Calculated properties

Formula; System; Theory; Remark; Result
Ru(C₂H₄)Cl₃* on Ru(0001); -; rev-vdW-DF2; some starts fell apart, so it may be short-lived; "q_Bader(ads) -1.23 e; work function change upon adsorption at one adsorbate per 1.02 nm² -0.51 eV; highest harmonic vibrational frequency of the adsorbate 2964 1/cm"
H adatom on Mo(321) precovered with 10.8 H atoms per nm²; 1.11 nm² surface supercell; rev-vdW-DF2; -; "q_Bader(ads) -0.41 e; Δφ on adsorption 0.01 eV; highest harmonic vibrational frequency of the adsorbate 1137 1/cm"